Simulation summary

Compound  System  Method  Remark  Result
gas-phase conversion of GeCl₄ to GeCl₃SiCl₃ via silylation by SiHCl₃ with release of HCl  -  PW6B95-D3(BJ)//ωB97X-D3(BJ)  not checked against measurements  heat of reaction ΔH at 298 K 44.0 kJ/mol
Hdmap adsorbed on Ni-terminated δ-Ni2Si(100) (axes b < a < c)  Hdmap: 1-dimethylamino-2-propanol  optB88-vdW//rev-vdW-DF2  the same calculation in rev-vdW-DF2 missed its lab check on binding energies  ΔG_ads (harmonic approximation, 200 °C, 10 Pa) -0.37 eV; ΔG_ads (harmonic approximation, 300 °C, 10 Pa) -0.08 eV; ΔG_ads (harmonic approximation, 400 °C, 10 Pa) 0.21 eV
In-Ga-Zn oxide (amorphous, 2:3:1 metal atomic ratio)  O atom (bonded to 2 In and 1 Ga; 3.24 Å from the defect) at an O vacancy holding two H (charge 0; as two H on metals; the missing O was bonded to 1 In and 2 Ga; nearest metals Ga at 1.8 Å, In at 2.1 Å, Ga at 2.5 Å, Zn at 3.3 Å and Ga at 3.4 Å)  r2SCAN  such values missed their lab check; a learned potential made the glass  C_Q (e²qQ/h) of ¹⁷O 5.31 MHz; quadrupole asymmetry parameter η 0.26
H–Si(100)(2×1) with one Si–H bond per dimer atom  band of the symmetric C-H stretch of CH3 bonded to C (one mode per cell) at the reacting site after the step Si-H* + Si(nPr)(OMe)3 → Si-Si(nPr)(OMe)2* + MeOH, A_cell = 1.2 nm²  rev-vdW-DF2  the product may have lower forms  harmonic wavenumber 2930 1/cm
single Mo atom on free-standing 1L 1H-MoS₂ with one S vacancy in the upper face at ε = +6% (biaxial tension)  -  rev-vdW-DF2 on r²SCAN+rVV10 geometries  not checked against measurements; a trap on the path costs more to leave; assumes that the spin changes freely; leaving the opening costs more  permeation barrier through the sheet from the upper side, relative to the adsorption site where the atom lands 0.21 eV; ΔE‡ for upward passage through the sheet, relative to the landing site on the lower face 1.15 eV
a stack of amorphous HfO2 between TaN(001) electrodes with 4.8 more O per nm²  interface 2  r2SCAN  one small model of the interface  interfacial N–Hf bond density between electrode and oxide 1.6 per nm²; mean N–Hf bond distance between electrode and oxide 2.30 angstrom; interfacial Ta–O bond density between electrode and oxide 15.1 per nm²; mean Ta–O bond distance between electrode and oxide 2.05 angstrom
Ag in bcc Mo at the Σ = 3 symmetric tilt boundary, GB plane (112), rotation axis [11̄0]  solute coverage of one atom per 0.73 nm²  PBEsol  the same calculation in r2SCAN missed its lab check  segregation energy at the preferred site with respect to the substitutional position in bulk Mo (negative = exothermic) -0.37 eV
theta-TaN  Ta-vacancy-assisted migration of Ta-site Mg, path: the lowest for long-range travel within one plane  PBEsol  not checked against measurements  E_m 3.12 eV; migration volume (positive if pressure raises the barrier) 0.1 Å3; strain derivative of the migration barrier for biaxial strain in the (001) plane (tensile positive) -39 meV/%; lower limit over orientations of the slope of hopping barrier versus tensile strain, uniaxial loading along [100] -47 meV/%; max. dE_m/dε over orientations (uniaxial stress ∥ [100], tensile ε > 0) 44 meV/%
aqueous cleavage of the Si-O bond of Si(OH)3-OAl(OH)3⁻ (a cluster model of a silicate of Al) by HF2⁻  microsolvated by 3 extra waters, 1 mol/L etchant, associative route  PBE0-D3(BJ)/SMD//B3LYP-D4  this method missed its lab check; continuum solvation is poor at so high a charge; the metal has fewer neighbors than in many solids, so may react far more easily than its film; the metal may hold too few waters; forms with a further bridge, which can be much lower, were left out  largest free energy barrier at 25 °C measured from the reactants or any preceding minimum 61.2 kJ/mol; log10(k_Eyring/s⁻¹) per bond at 25 °C with 1 mol/L etchant 2.1
wurtzite GaN with Ca on 16.7% of the cation sites and Ti on 16.7% of the cation sites  (0001) film at 0% biaxial strain, one quasi-random Ga32Ca8Ti8N48 cell, single domain  LDA  the same calculation in r2SCAN+rVV10 missed its lab check  effective thin-film piezoelectric coefficient d33,f (substrate-clamped, along the surface normal) 5.30 pm/V
Ru(0001) (clean surface)  reaction HfCl4 → HfCl3* + Cl* at a full inhibitor layer of methanethiol (bound by MeSH → CH3S* + ½ H2; 6.3 per nm²), slab cell with a surface area of 1.57 nm²  rev-vdW-DF2//r²SCAN+rVV10  not checked against measurements  energy of the adsorbed products relative to the separated reactants -0.38 eV
α-cristobalite SiO2(101) with 4.9 single silanols per nm²  surface O atom (bonded to 2 Si, and to Ru of the adsorbate; 2.1 Å below the adsorbate-free surface's top heavy atom) beside the adsorbed product of the step O-Ru(C5H5)* + H2 → O-RuH* + CpH (earlier: RuCp2 binds at O-H and loses Cp as CpH), coverage 0.61 per nm²  r²SCAN+rVV10  the product may have lower forms  shortest O-Si bond distance 1.62 angstrom; maximum O–Si bond length 1.66 angstrom; r(O_surf–Ru_ads) 2.37 angstrom
gas-phase reaction Al(NEt2)3 → AlH(NEt2)2 + EtN=CHMe  -  transition-state theory on r²SCAN-D4//PBE0-D3(BJ)  not checked against measurements; the saddle lies below the separated products  base-10 logarithm of the high-pressure limiting rate constant (in s⁻¹) at 200 °C -2.5; base-10 logarithm of the high-pressure limiting rate constant (in s⁻¹) at 300 °C 0.2; base-10 logarithm of the high-pressure limiting rate constant (in s⁻¹) at 400 °C 2.2
gas-phase dissociative electron attachment e⁻ + TiCl2(NEt2) → TiCl(NEt2) + Cl⁻  -  ωB97M-V//ωB97X-D3(BJ)  not checked against measurements  thermochemical threshold at 0 K 1.16 eV
bare monoclinic-phase HfO₂ (001) substrate  surface Hf atom (bonded to 4 O and 2 H; 0.9 Å below the adsorbate-free surface's top heavy atom) beside reacted SiH4 (split into SiH3 (on Hf and O) and H (on Hf)), adsorbed at a surface density of 0.95 × 10¹⁴ per cm²  r²SCAN ΔSCF on r²SCAN+rVV10 geometries  its lab check passed, but had no case like this; the surface is metastable, as it has a lower form; its calibration, in a metal, may not carry over; other products may be lower; less sure for a transition metal in a compound  Hf 4f7/2 BE (vs. E_vac of the adsorbate-free surface, one-point calibration to experiment) 21.99 eV
gas-phase protolysis Pt(MeCp)(CH3)3 + HCl → Pt(CH3)3Cl + MeCpH  MeCpH: 1-methylcyclopentadiene  transition-state theory with Eckart tunneling on r²SCAN-D4//ωB97X-D3(BJ)  the same calculation in ωB97M-V missed its lab check on rates; a lower saddle may exist  log10 k at 100 °C (high-pressure limit, k in cm³ molecule⁻¹ s⁻¹) -20.7; log10 k at 200 °C (high-pressure limit, k in cm³ molecule⁻¹ s⁻¹) -19.2; log10 k at 300 °C (high-pressure limit, k in cm³ molecule⁻¹ s⁻¹) -18.2; log10 k at 400 °C (high-pressure limit, k in cm³ molecule⁻¹ s⁻¹) -17.4